Computed values

Calculations on In10N2As5PSb2 in Pm, no. 6 with r2SCAN yield a calculated band gap of 0.00 eV.

Calculations on Ba3Mg4Zn2Sb6 in P31m, no. 157 with r2SCAN yield a mass per unit volume of 4.835 g/cc, a mean nearest-neighbor separation of 2.958 Å, a lattice parameter a of 8.168 Å, a lattice parameter c of 8.147 Å, a mean nearest-neighbour (NN) distance of zinc for a coordination number of 4 of 2.823 Å and a mean nearest-neighbour (NN) distance of magnesium for a coordination number of 4 of 2.866 Å.

Calculations on the neutral Se_Pt defect (site 2 of 5) in Pt5S2Se3Te5 in P3m1, no. 156 (60-atom cell, from the pure elements) with LDA (remark: doubtful: it includes the strain energy of another functional's geometry) yield a formation enthalpy of 1.33 eV.

With r2SCAN+rVV10, we obtain for BiCrF6 in R-3, no. 148 a maximum spin magnetic moment on a single atom of 2.543 μ_B.

With LDA, we obtain for the (001) Mg8PdAu2 surface in Immm, no. 71 (6.2 Å film) a work function φ of 3.52 eV.

With vdW-DF3-opt2, we obtain for the neutral H_i defect in YB in Cmcm, no. 63 (36-atom cell) a density of states within about 0.4 eV of the Fermi energy of 0.663 states/eV per atom.

Calculations on the (100) CaTi2WO8 surface in C2/m, no. 12 (3.5 Å film) with HSE06 yield a γ_surf of 1.47 J/m2.

With SevenNet-l3i5 (machine-learned potential), we obtain for the neutral V_O defect (6-fold site) in Mg6SiO8 in Fm-3m, no. 225 (60-atom cell, from the pure elements) a formation enthalpy of 7.43 eV.